DFT results

With DD-r²SCAN, we obtain for the point defect Ir(i) in alpha-quartz SiO2 (total magnetization (μB): 1 for q = +2, 2 for q = +1, metastable minimum for q = +1) (remark: a lower electronic state was found; such values missed their lab check) a vertical PL energy, conduction band electron captured by the defect at q = +2 of 4.40 eV, a vertical photoionization energy for electron emission from charge state +1 of 8.04 eV, a vertical emission energy for radiative capture of a hole by the defect in charge state +1 of 2.54 eV and a vertical absorption energy for exciting a valence band electron to the defect at charge +2 of 6.18 eV.

With rev-vdW-DF2, we obtain for CH2CHCH2 adsorbed on Al/Co-terminated CoAl(110) (lateral cell area: 0.91 nm²) (remark: lies above a mixture of thinner and denser layers in rev-vdW-DF2) a work function at an adsorbate density of 5.5 nm⁻² of 3.72 eV and a mean Bader partial charge summed over each adsorbate, at 5.5 adsorbates per square nanometer of -0.65 e.